Ca2PtCuAl4 (space group Pm) by DFT (r2SCAN) -> a-axis length 4.157 Å, unit-cell edge length b 7.162 Å, c 5.647 Å, mass density 4.748 g/cm^3, mean distance to the closest neighbouring atom 2.614 Å, average distance between Ca and its 15 nearest neighbours 3.315 Å
orthorhombic Ca3C3Cl2 (space group No. 63), point defect La_Ca (8-fold site), 1 of 12 replaced by DFT (r2SCAN) -> a-axis length 3.845 Å, unit-cell edge length b 13.48 Å, c 11.54 Å, average distance from the dopant site to its 8 nearest neighbors 2.741 Å, change in average atomic volume 1.115 %